First-principles data

compound	case	theory	calculated energy band gap [eV]
AlAs	(10-10)-oriented slab, about 14 Å thick, with antimony in place of the outermost arsenic	DFT-PBEsol	0.65